{"formula": "tetragonal IrBa₂O₄", "sg": "I4/mmm", "xc": "r2SCAN", "density of states within about 0.2 eV of the Fermi level [states/eV per atom]": 0.519}
{"formula": "tetragonal AgCrZr₂", "sg": "P4/mmm", "case": "ε_biax = -1% in the (001) plane", "xc": "vdW-DF-cx", "density of states within about 0.2 eV of the Fermi level [states/eV per atom]": 1.035, "mean Fermi velocity [10⁵ m/s]": 3.005}
{"formula": "orthorhombic Rh₅Hf", "sg": "Cmmm", "case": "(001) plane strained biaxially by +1%, remaining dimensions unchanged", "xc": "HSE12s", "density of states within about 0.2 eV of the Fermi level [states/eV per atom]": 0.692, "energy relative to the unstrained cell [meV/atom]": 5.161, "mean in-plane stress, positive in tension [GPa]": 5.516}
{"formula": "orthorhombic NiTa₅", "sg": "Cmmm", "xc": "PBEsol", "density of states within about 0.2 eV of the Fermi level [states/eV per atom]": 0.924, "energy relative to the P4/mmm structure [meV/atom]": 17.80}